{"formula": "KICl4", "sg": "I4/mcm", "xc": "DFT (r2SCAN)", "net magnetization [μB per atom]": 0.00}
{"formula": "FrLaO2", "sg": "Pna2_1", "xc": "hybrid DFT (HSE06)", "remark": "without LO-TO splitting", "highest Γ-point phonon frequency [cm^-1]": 623}
{"formula": "RbRuAs", "sg": "P4/nmm", "xc": "r2SCAN+rVV10", "E_f [eV/atom]": -0.43}
{"formula": "LiRu3Al4", "sg": "Pmmm", "xc": "DFT (r2SCAN)", "electrical resistivity of a square nanowire 8 nm wide at 300 K (r2SCAN) [μΩ·cm]": 23.8}